First-principles data

DFT (LDA) gives ZnSnSb2 (space group I-42d) a theoretical HOMO-LUMO gap of 0.103 eV. WC predicts that Nb at the Mo position in a sheet of MoSe2 (14.3% Nb) has a work function of 5.43 eV.